Calculated properties

Formula & Space group & Theory & Result \\
\hline
ZnFeMnN & R3m & r²SCAN & minimum Fe–N interatomic distance 1.99 angstrom; minimum Mn–N interatomic distance 2.01 angstrom; minimum Fe–Zn interatomic distance 2.68 angstrom \\
La8GeP5 & I-4 & r2SCAN+rVV10 & minimum La–P interatomic distance 2.95 angstrom; minimum La–Ge interatomic distance 3.05 angstrom \\